First-principles data

single Mn atom adsorbed on Ir(111) at a biaxial strain of −3% / transition-state theory on r2SCAN+rVV10 (remark: not checked against measurements) / rate per path of hopping in the easiest direction (25 °C): 7e+09 s⁻¹ / rate per path of hopping in the easiest direction (100 °C): 2.2e+10 s⁻¹ / rate per path of hopping in the easiest direction (250 °C): 8.4e+10 s⁻¹
gas-phase ion-pair formation e⁻ + ScEt2(OH) → ScEt2⁺ (rearranged) + OH⁻ + e⁻ / B2GP-PLYP-D3(BJ)//ωB97X-D3(BJ) (remark: not checked against measurements) / thermochemical threshold energy at 0 K: 9.27 eV
perovskite-type BaTiO$_3$ co-doped on the Ti sublattice with 1 Ga and 1 Ta per 8 formula units, lowest-energy arrangement identified, zero stress, space group Cm (No. 8) / r2SCAN+rVV10 (remark: not checked against measurements) / mean bond length of Ba: 2.833 Å / shortest bond of Ba: 2.755 Å / effective coordination number of Ba: 11.9 / largest displacement of Ba from its ideal site: 0.11 Å / mean bond length of Ti: 1.957 Å / shortest bond of Ti: 1.845 Å
Ta(CH3OH)(CH3O)4(NH2) adsorbed on N-terminated ε-TaN(10-11) / r2SCAN+rVV10//rev-vdW-DF2 (remark: the same calculation in rev-vdW-DF2 missed its lab check; some starts fell apart, so it may be short-lived) / formation energy (against Ta(s), CH4(g), H2O(g), NH3(g) and H2(g)): -2.66 eV
one Au atom on free-standing monolayer 1H-MoS2 with two S vacancies, one in each face and as close as they can be, at 6% biaxial tension, where it lands, in a periodic sheet of 79 atoms / HSE06+rVV10 on r2SCAN+rVV10 geometries / highest filled level relative to the vacuum (on the atom's side): -6.01 eV / lowest empty level relative to the vacuum (on the atom's side): -5.24 eV
wurtzite GaN (space group P63mc), F on N's site next to Ge on Ga's site, charge +1, Cs symmetry, atom: the defect's F, with 3 Ga as neighbours / HSE06 at r2SCAN's lattice / single-atom (Einstein) wavenumber (stiffest axis, with all other atoms held): 325 cm-1
a-Al$_2$O$_3$ on a-InGaZn$_4$O$_7$, O atom (bonded to 3 Al at 1.74 to 1.96 Å; 2.8 Å from the defect's centre; 2.2 Å into the amorphous Al2O3 from the interface) at an O vacancy with added S (charge 0; 0.1 Å into the amorphous Al2O3 from the interface) in a stack / PBEsol ΔSCF on HSE06 geometries (remark: atoms' shifts narrowly missed their lab check; one small model of the interface; includes a wider rearrangement of the stack) / core-level O 1s binding-energy shift (relative to the mean line inside the amorphous Al2O3 without the defect): -0.74 eV / initial-state part of the O 1s shift (relative to the mean line inside the amorphous Al2O3 without the defect): -0.45 eV / final-state (screening) part of the O 1s shift (relative to the mean line inside the amorphous Al2O3 without the defect): -0.29 eV
shorted Hf$_{0.5}$Zr$_{0.5}$O$_2$-based FeCAP (Pca21 phase, (001) orientation) with CoSi$_2$(001) electrodes terminated by silicon, 8 cation planes thick, ordered alloy, fluorite-type CoSi2 strained to fit the film, abrupt single-domain model, polarization counted from cubic fluorite, with 1/2 O removed and 1/2 N added for each outermost cation at its top interface, polarized away from the top interface, at the interface that the polarization points toward / r2SCAN+rVV10 (remark: not checked against measurements; the electrode is strained by up to 5.1%) / distance from the film's outermost cations to the electrode's first plane: 2.31 Å / buckling of the electrode's first plane: 0.07 Å / Bader charge of the nearer half of the electrode: 1.57 e/nm² / mean Bader charge of the film's outermost O: -1.49 e / greatest height of the film's O beyond its outermost cations: 0.61 Å
α-cristobalite SiO$_2$(101) with a single-silanol density of 4.9 nm⁻², band of the O-H stretch of weakly hydrogen-bonded OH bonded to Si (one mode per cell) at the reacting site before the step O-Hf(C5H5)(OH)2* + H2O → O-Hf(OH)3* + CpH (earlier: HfCp(NMe2)3 binds at O-H and loses NMe2 as HNMe2, then H2O replaces the grafted group's NMe2 with OH, releasing HNMe2 (twice)), lateral cell size 1.6 nm² / r2SCAN+rVV10 (remark: such values missed their lab check in r2SCAN+rVV10) / harmonic wavenumber: 3657 cm-1 / harmonic wavenumber with D in place of H: 2664 cm-1
amorphous In-Ga-Zn oxide (In:Ga:Zn = 5:1:3), O atom (bonded to 1 In, 1 Ga and 1 Zn; 3.23 Å from the defect) at interstitial H (charge +1; as a hydroxyl; nearest metals Ga at 2.5 Å, In at 2.6 Å, In at 2.6 Å, In at 2.9 Å and In at 3.1 Å) / r2SCAN (remark: such values missed their lab check; a learned potential made the glass) / quadrupole coupling C_Q of ¹⁷O: 5.15 MHz / field-gradient asymmetry η: 0.55
amorphous Ga-Zn mixed oxide with a molar Ga-to-Zn ratio of 2:1, O atom (of a hydroxyl; neighbours Ga at 2.00 Å (which has 5 O), Ga at 2.14 Å (5 O), Zn at 2.15 Å (4 O); H at 0.976 Å; 0.98 Å from the defect) at interstitial H (charge -1; as a hydroxyl; nearest metals Ga at 2.5 Å, Zn at 2.6 Å, Ga at 2.7 Å, Zn at 2.7 Å and Zn at 2.9 Å) / LAK on r2SCAN geometries (remark: such values missed their lab check; a learned potential made the glass; metals trap two of the electrons; includes a lasting rearrangement of the glass) / quadrupole coupling C_Q of ¹⁷O: -5.97 MHz / field-gradient asymmetry η: 0.43
CH$_2$C(CH)CH$_2$(ads) on Ni$_2$Al$_3$(10-11) with Al termination / rev-vdW-DF2 (remark: this method missed its lab check) / formation energy (against CH4(g) and H2(g)): 2.78 eV
α-Al$_2$O$_3$(0001) bearing 15.3 bridging OH per nm² (hydroxylated), reaction O-H* + ZnMe2 → O-ZnMe* + CH4 (first ligand exchange), periodic cell with a 1.37 nm² cross section / r2SCAN+rVV10 / H-C distance at the transition state (a bond that the reaction forms): 1.30 Å / Zn-O distance at the transition state (a bond that the reaction forms): 2.74 Å / O-H distance at the transition state (a bond that the reaction breaks): 1.37 Å / Zn-C distance at the transition state (a bond that the reaction breaks): 2.21 Å / lower bound on the transition state's imaginary frequency: 863 cm-1
α-quartz GeO$_2$, substitutional F impurity at the O site, spin magnetic moments of 0 and 1 μB in charge states +1 and 0, respectively / r2SCAN (remark: one charge is never the lowest (negative U); such energies were too low in their lab check) / vertical photoionization energy (electron release from charge 0): 2.80 eV / vertical emission energy if radiative (hole capture at charge 0): 1.42 eV
a free-standing (101) film of 6 cation layers cut from anatase (I41/amd) TiO2, 2×1 cell, bare, doped with 1 Zr for Ti per 39 Å² cell, dopants in the second cation layer / r2SCAN+rVV10 (remark: not checked against measurements) / solution energy (taking up monoclinic ZrO2 and giving off rutile TiO2): 0.582 eV per Zr / change on doping in the vacuum-level step (face near the dopants minus far face): 0.09 eV
amorphous In-Zn mixed oxide with a molar In-to-Zn ratio of 1:1, In atom (with a share of the trapped electrons; neighbours O at 2.12, 2.13, 2.14 and 2.24 Å; nearest metal Zn at 2.66 Å; 3.12 Å from the defect) at interstitial H (charge -1; as a hydroxyl; nearest metals In at 2.5 Å, In at 2.7 Å, In at 2.8 Å, In at 2.8 Å and In at 3.1 Å) / r2SCAN (remark: a learned potential made the glass; it may ionize in a larger cell; metals trap two of the electrons, and in HSE06 such forms are almost never as stable as charge +1) / gain of s electrons in the atom's sphere (relative to the same atom without the defect): 0.09